Calculated properties

DFT (LDA) run on LuGe2TaO6 (P4/mmm, tetragonal) (remark: doubtful: it includes the strain energy of another functional's geometry) finished: formation energy = -2.20 eV/atom
PET-OMat-S (machine-learned potential) run on TaIr3O8 (Cmmm, orthorhombic) finished: shear modulus (Hill average) = 88.83 GPa, Young's modulus (Hill average) = 238.3 GPa